Ca₃UO₄(CO₃)₂ (space group No. 15) was studied in HSE06, where its volume per atom equals 12.3 Å3/atom. ScRu₄Ge₂ (space group No. 136) was studied in PBEsol, where its volume per atom equals 15.3 Å3/atom. KNaTl₂V₂O₇ (space group No. 143) was studied in r²SCAN, where its volume per atom equals 16.6 Å3/atom. Ca₄Pd₄GeSb (space group No. 12) was studied in r²SCAN, where its volume per atom equals 21.9 Å3/atom. Within r²SCAN, CeCmO₄ (space group No. 123) is found to have a volume per atom of 13.2 Å3/atom. Ba₁₃Hg₂Te₁₃ (space group No. 139) was studied in r²SCAN, where its volume per atom equals 42.8 Å3/atom. SrScSb (space group No. 129) was studied in r²SCAN+rVV10, where its volume per atom equals 29.8 Å3/atom. CsTi24Ta6Ga9C18O6 (space group P-62m) was studied in r²SCAN, where its volume per atom equals 13.4 Å3/atom.